Simulation summary

hafnium zirconium oxide HfZr₃O₈ (P4̄2m) / GGA-PBE / volume: 11.5 Å³/atom
ruthenium cobalt silicide RuCoSi₂ (P2₁) / SevenNet-l3i5 (machine-learned potential) (remark: without LO-TO splitting) / highest zone-center phonon frequency: 398 cm-1
strontium calcium tantalum oxide SrCaTa₂O₆ (I4̄2m), (110)-plane biaxial strain: -1.5% / LDA / density of states within about 0.2 eV of the Fermi level: 0.249 states/eV per atom
theta-TaN (P-6m2), -0.5% biaxial strain in the (0001) plane / GGA-PBE / lowest optical phonon at the zone centre (negative if imaginary): 515.2 cm⁻¹
CoPtNi2Si4 (Pm), +1.2% biaxial strain in the (001) plane / GGA-PBEsol / volume: 12.7 Å³/atom
PbHfS3 (Pm-3m) / r²SCAN / calculated band gap: 1.01 eV
FeMoPBi (P3m1) / GGA-PBEsol / formation energy: -0.03 eV/atom
ZnSc2O4 (Fd-3m), +2% biaxial strain in the (001) plane / B3LYP / calculated smallest direct gap: 5.119 eV
HfTi3Se8 (P-43m) / LAK / calculated smallest direct gap: 0.431 eV
Ge₃S₄Se₂ (P3̄m1) / PBE+D3(BJ) / density of states within about 0.2 eV of the Fermi level: 0.141 states/eV per atom / shear modulus (Hill average): 23.04 GPa / Young's modulus (Hill average): 58.05 GPa / elastic constant C11: 134.6 GPa / elastic constant C12: 47.76 GPa / elastic constant C13: 13.53 GPa
TiSi2O6 (C2), -2% uniaxial strain along [010] / MACE-MPA-0 (machine-learned potential) / energy relative to the unstrained cell: 1.280 meV/atom / uniaxial stress, positive in tension: -1.361 GPa
ScInGa2O6 (R3), +2.4% biaxial strain in the (0001) plane / HSE / calculated smallest direct gap: 3.891 eV
Mg2H2GeO5 (Imm2), +1.5% shear strain between [010] and [001] / GGA-PBEsol / mean electron effective mass: 0.44 m_e
Ge₂SSe (P4/mmm) / PET-OMat-S (machine-learned potential) / bulk modulus: 69 GPa
HfPdSiP (P4/nmm) / LDA / calculated band gap: 0.00 eV
intermetallic Mn₂FeNi₉ (Cmmm), (001)-plane biaxial strain: -1% / GGA-PBEsol / lattice constant a: 4.899 Å / lattice constant b: 14.71 Å / lattice constant c: 3.545 Å / density: 9.025 g/cm³ / mean distance to the nearest neighbour: 2.436 Å / shortest distance from Ni to its first shell of neighbours: 2.425 Å